DFT results

According to DFT-r2SCAN, one fluorine atom introduced into the amorphous WSi2 structure (in one cell, at the most stable site, with nearby atoms Si 1.68, Si 2.22, Si 2.74 Å away, without zero-point energy) (remark: not checked against measurements; a cell of the glass isn't fully settled; a learned potential made the glass) has a dissolution energy per atom from gaseous F2 at the most stable site of -2.15 eV.
At the HSE06-D3(BJ)//r2SCAN+rVV10 level, the reaction Zr* + 4 F* + 3 NH3(g) → Zr vacancy + ZrF(NH2)3(g) + 3 HF(g) at a top Zr atom (originally bonded to 6 F; already out on the surface, 6.4 Å from its lattice site) on fluorine-terminated m-ZrO2(-111) with a F surface density of 18.0 nm⁻² (in a rebuilt form of the surface, 1.33 nm² cell) (remark: r2SCAN+rVV10 missed its lab check on which materials etch; the surface has many rebuilt forms, and lower ones may exist; the surface is metastable, as it has a lower form) shows an overall ΔE per removed atom of 6.09 eV.
According to TASK, a near-interface O vacancy with incorporated NH in model 2 of the a-SiO2/a-InGaZnO4 stack (2.3 Å into the amorphous InGaZnO4 from interface 1) (remark: one site in one model; a metastable level in HSE06; the glass itself may hold the carrier; the passivant doesn't stay bonded at the defect; the defect moves or rebonds away from this site; includes a wider rearrangement of the stack; an unsure charge correction; the same calculation in HSE06 missed its lab check) has a defect level (+5/+4) above EV of a-InGaZnO4 of 0.92 eV and a defect level (+4/+3) above EV of a-InGaZnO4 of 0.24 eV.
According to DFT-PBEsol, trigonal trisilicon tetranitride [#159] (α-Si3N4-type structure, in shear on (0001) along [11-20], other stresses relaxed) (remark: the indices depend on the axes' setting, which may be turned 180° about c from the usual one) has a true shear stress at a shear strain of 38.5% of 41.5 GPa.
At the ωB97M-V//r2SCAN+rVV10 level, the reaction MgCl2(N2H4)2* + 2 H* (on O) → Mg vacancy holding 2 H + MgCl2(N2H4)2(g) at a top Mg atom (originally bonded to 5 O) on MgO (100) surface, no adsorbates (1.41 nm² cell) (remark: not checked against measurements; a state may be metastable) shows an E_des of the etch product of 3.01 eV.
At the ωB97M-V/SMD//B3LYP-D4 level, the oxidation of the Ge–H bond in the SiGe cluster model GeH(SiH3)2–H by ClO⁻ in water (3 further explicit waters, etchant at 1 mol/L, one-step oxidation) (remark: this method missed its lab check) shows an Eel(reactant complex) − Eel(separated reactants) of -24.4 kJ/mol, an electronic energy of the transition state relative to the separated reactants (Ge-O forms, H-O forms, Ge-H breaks and O-Cl breaks) of 71.3 kJ/mol and an electronic energy of the product complex relative to the isolated reactants of -381.1 kJ/mol.
According to rev-vdW-DF2, the reaction Cu(hfac)2(g) + 2 AlH3(N(CH3)3)(g) → Cu(s) + 2 AlH2(hfac)(g) + 2 N(CH3)3(g) + H2(g) (hfac: hexafluoroacetylacetonate) (remark: this method missed its lab check, putting depositions too far uphill) has a reaction energy (electronic) of -2.94 eV, a ΔrG at 200 °C, pi = 1 bar for every gas of -4.45 eV, a ΔrG at 300 °C, pi = 1 bar for every gas of -4.73 eV and a ΔrG at 400 °C, pi = 1 bar for every gas of -5.02 eV.
According to RPBE//rev-vdW-DF2, the reaction Rh(hfac)(CO)2(g) + 17/2 H2(g) → Rh(s) + 4 CO(g) + 3 CH4(g) + 6 HF(g) (hfac: hexafluoroacetylacetonate) (remark: this method missed its lab check, putting depositions too far uphill) has a reaction energy (electronic) of -4.66 eV, a ΔrG at 200 °C, pi = 1 bar for every gas of -7.13 eV, a ΔrG at 300 °C, pi = 1 bar for every gas of -7.82 eV and a ΔrG at 400 °C, pi = 1 bar for every gas of -8.49 eV.
At the LAK with a full core hole on r2SCAN geometries level, an O atom (neighbours In at 2.13 Å (which has 6 O), In at 2.17 Å (5 O), In at 2.18 Å (5 O), In at 2.24 Å (5 O)) in amorphous In-Zn mixed oxide with a molar In-to-Zn ratio of 2:1 (defect-free, quenched sample 2, 1 eV broadening, energy scale calibrated to ZnO's measured peak) (remark: not checked against measurements; a learned potential made the glass) shows an O K-edge XAS peak cross-section (1st of 3 peaks) of 0.99 Mb, an O K-edge XAS peak cross-section (peak 2 of 3) of 0.70 Mb and a peak absorption cross section σ_peak at the oxygen K edge (3rd peak out of 3) of 0.75 Mb.
At the HSE06 on r2SCAN geometries level, an O atom (bonded to 3 Ga; 3.65 Å from the defect) at interstitial H (charge -1; as a hydroxyl; nearest metals Ga at 2.4 Å, Zn at 2.6 Å, Zn at 2.7 Å, Zn at 3.1 Å and Ga at 3.2 Å) in amorphous Ga-Zn oxide (Ga:Zn = 2:1) (remark: such values missed their lab check; a learned potential made the glass; metals trap two of the electrons) shows a ¹⁷O quadrupole coupling constant (C_Q) of 5.03 MHz.
According to HSE06-D3(BJ)//r2SCAN+rVV10, the reaction Li* + N2H4(g) → Li(N2H4)* at a top Li atom (originally bonded to 5 F) on (100) LiF (1.18 nm² cell) (remark: not checked against measurements) has a ligand-uptake reaction energy of -0.56 eV.
According to RPBE-D3//r2SCAN+rVV10, SF6 adsorbed at a hydroxylated wurtzite ZnO(0001) surface bearing 5.6 OH in bridging sites per nm² (coverage 0.92 per nm², intact) (remark: not checked against measurements; the slab has an unscreened polarization field) has an adsorbate binding energy Eb (more negative = stronger binding) of -0.25 eV.
According to DFT-r2SCAN, aluminum-site silver (Ag_Al) in hexagonal vanadium aluminium carbide [#194] has a local magnetic moment on Ag of 0 μ_B, a relaxation volume of 3.9 Å3, a d_min(Ag-V) of 2.77 Å and a d_min(Ag-Al) of 2.84 Å.
According to LC-ωPBE-D3(BJ)/SMD//B3LYP-D4, ClO⁻-mediated Si–H bond oxidation of the Si model cluster Si(SiH3)F2–H in water (3 further explicit waters, etchant at 1 mol/L, an alternative to the lowest path found, multistep oxidation) (remark: this method missed its lab check; rough, as a constrained structure stands in for a saddle; only the oxidant's O transfer was searched, and its Cl transfer may be much faster) has a Δ‡G at 25 °C (greatest increase from the reactants or any preceding local minimum) of 74.6 kJ/mol.
At the DFT-r2SCAN level, an In atom (with a share of the trapped electrons; neighbours O at 2.11, 2.17, 2.24, 2.46 and 2.46 Å; nearest metal Ga at 2.56 Å; 2.75 Å from the defect) at interstitial H (charge -1; as a hydroxyl; nearest metals In at 2.4 Å, Ga at 2.5 Å, Ga at 2.7 Å, In at 2.8 Å and In at 2.8 Å) in amorphous In-Ga-Zn oxide (In:Ga:Zn = 1:4:1) (remark: a learned potential made the glass; metals trap two of the electrons, and in HSE06 such forms are almost never as stable as charge +1; includes a lasting rearrangement of the glass) shows a ns(defect) − ns(no defect) within the same atom's sphere of 0.11.
At the RPBE//rev-vdW-DF2 level, the reaction Ni(EtCp)2* → Ni(EtCp)* + (EtCp)* on Ni/Si-terminated NiSi(111) precovered with 2.6 Si per nm² (1.54 nm² cell) (remark: DFT didn't follow the whole path; the clean surface's value is doubtful) shows a transition-state energy relative to that on the clean surface, both referenced to the gas phase of 0.54 eV.
At the B3LYP-D4/C-PCM with no outer waters level, [Ba(NH3)(OH)(H2O)6]+ in aqueous media (distorted dodecahedral, singlet) shows an O–H bond length for the most positively charged H of 0.970 Å, a vibrational zero-point energy of 482.6 kJ/mol and a number of atoms directly bonded to the barium atom of 8.
According to HSE06 on r2SCAN geometries, NaCl [Fm-3m] (in shear on (111) along [11-2], other stresses relaxed) (remark: the same calculation in r2SCAN missed its lab check; in r2SCAN an instability sets in before the peak) has an ideal shear strength (estimated at the r2SCAN peak strain) of 4.40 GPa.
According to DFT-r2SCAN, V at the Cu(111)/TaN(0001) coincidence interface with Ta-terminated WC-type TaN (one solute atom per 0.66 nm², matched at 4:3 surface cells, rotated by 30°, TaN strained by -0.6% and -0.6%) (remark: this method missed its lab check; an idealized interface, with no sites tried inside the TaN; the host has moments that may be an artifact; the conductor would break within itself first) has a Rice-Wang change in work of separation per solute atom, solute on the Cu fracture surface (negative if embrittling) of 0.49 eV and a ΔW_sep (solute on the Cu fracture surface) of 0.12 J/m2.
According to PBEsol on rescaled r2SCAN geometries, a free-standing 1.83 nm thick (101) film of Al3Ti [I4/mmm] (D022 structure, 21 atomic layers, both faces Al-terminated and cut 0.87 Å above the next Al layer) has a density of states at the Fermi level of 0.395 states/(eV atom).
According to DD-PBE0 on HSE06 geometries, zirconium-site gallium adjacent to zirconium-site silicon (Ga_Zr–Si_Zr) in monoclinic zirconium(IV) oxide [#14] (charge 0, spin 1/2, about C1 symmetry, nucleus: O with 1 Si at 1.66 Å and 2 Zr at 2.22 to 2.80 Å, 2.13 Å from the atom with the most spin) (remark: a lower, rearranged state exists) has an isotropic part of the ¹⁷O hyperfine tensor of -68.7 MHz, an A_dip(¹⁷O) (A∥ = A_iso + 2A_dip) of -62.9 MHz, an eQV_zz/h at the ¹⁷O nucleus of 5.81 MHz and a spin density integrated over the atom's Voronoi cell of 0.378 electrons.
According to TASK, a single O vacancy near where Al2O3 meets the In-terminated (001) face of InP (3.5 Å into the amorphous Al2O3 from interface 1, the upper cation-terminated (001) face of InP against Al2O3, at a site bonded to 3 Al) (remark: one site in one model; one charge is only metastable; includes a wider rearrangement of the stack; a lower structure may be missing; the same calculation in HSE06 missed its lab check) has a trap energy ET − EV for the +2/+1 transition, with respect to the InP valence band of 2.67 eV.
According to DFT-HSE06, F on O's site next to Fe on Ga's site in beta-Ga2O3 [C2/m] (charge +1, spin 5/2, on the O site with 3 Ga at a mean 1.91 Å and the Ga site with 6 O at a mean 2.00 Å, about C1 symmetry, nucleus: O with 2 Ga at 1.84 to 1.85 Å and 1 Fe at 1.93 Å, 1.93 Å from the atom with the most spin) has a local p-channel spin population (PAW-sphere projection) of 0.096 electrons.
At the LC-ωPBE-D3(BJ)/SMD//B3LYP-D4 level, the attack of aqueous F⁻, accompanied by NH4⁺, on SiGe (modeled by the GeH3-SiH3 cluster) with rupture of the Ge–Si bond (3 further explicit waters, etchant at 1 mol/L, its parts already together, an alternative to the lowest path found, direct path with no adduct) (remark: this method missed its lab check; rough, as a constrained structure stands in for a saddle; ωB97M-V's barriers for Ge and SiGe are far above those from measured etch rates) shows a Δ‡G at 25 °C (greatest increase from the reactants or any preceding local minimum) of 182.9 kJ/mol.
At the rev-vdW-DF2 level, the CHNH2* → NH2* + CH* step on the ScSi(010) slab with Sc and Si in its terminating layer (bulk axis order c < a < b) shows a C–N distance in the transition state, breaking bond of 2.05 Å, a magnitude of the TS imaginary frequency with the slab atoms held fixed of 415 cm⁻¹, a net Bader charge of the adsorbate at the transition state of -1.53 e and an E_ZPE(TS) − E_ZPE(IS) of -0.10 eV.
According to r2SCAN+rVV10, the band of the bend of GeH bonded to two Si (the lower in wavenumber of 2 such; one mode per cell) at the reacting site after the step Cl* + H* → HCl(g) (with both atoms from the first of two neighbouring top atoms that aren't dimerised (SiH-Cl and GeH-H); each site atom also has an outer H) on Si(001)-(2×1) surface terminated with hydrogen except at the reaction site (2.4 nm² cell) (remark: not checked against measurements; the product may have lower forms) has an infrared intensity I⊥ (per cell, field perpendicular to the surface plane) of 0.1 km/mol.
According to DFT-r2SCAN, gallium-site tantalum (Ta_Ga) in zinc-blende gallium monophosphide (net spin 0 μB at charge +2 and 1 μB at charge +1) (remark: such values missed their lab check) has a 0 K emission peak width (FWHM) for capture of a CBM electron by the +2 charge state of 0.14 eV.
According to r2SCAN+rVV10, Mg-W co-doped wurtzite AlN with 25% Mg and 8.33% W on the cation sites (stress-free, one quasi-random Al32Mg12W4N48 cell, lowest unconstrained path found for polarization reversal in 48 formula units) has a volume per cation site at the transition state of 22.62 Å3, an axial ratio c/a of the saddle-point configuration of 1.557 and a computed E_gap (at the transition state) of 0.38 eV.
At the optB88-vdW//rev-vdW-DF2 level, the reaction 5 TiCl4(g) + 16 Si2Cl6(g) → Ti5Si3(s) + 29 SiCl4(g) (remark: this method missed its lab check, putting depositions too far uphill) shows a reaction energy (electronic) of 3.16 eV, a ΔrG at 200 °C, pi = 1 bar for every gas of -0.59 eV, a ΔrG at 300 °C, pi = 1 bar for every gas of -1.25 eV and a ΔrG at 400 °C, pi = 1 bar for every gas of -1.87 eV.
At the r2SCAN+rVV10 with HSE06 band edges level, interstitial Li in rhombohedral Bi2Te3 [R-3m] (with the pure elements as reservoirs) (remark: a lower state may be missing; not checked against measurements) shows a formation energy (EF = Eg/2) of -1.41 eV and a stable charge state q at midgap EF of 1 e.
According to HSE06 ΔSCF on r2SCAN+rVV10 geometries, an S atom (bonded to H and C, and to Ta of the surface) of intact adsorbed EtSH on amorphous Ta2O5 with 4.7 OH per nm² (coverage 0.79 per nm²) (remark: not checked against measurements; one small patch, and a learned potential made the glass; the surface is metastable, as it has a lower form) has a S 2p3/2 XPS chemical shift with respect to gaseous ethanethiol (S bonded to H and C) of -0.62 eV.
At the RPBE at r2SCAN's lattice level, interstitial C next to interstitial C in C [Fd-3m] (charge 0, C1 symmetry, local vibrational mode: the highest of 5 found about its light atoms) (remark: the defect has a further local mode, which wasn't calculated) shows a ν_harm of 1963 cm⁻¹.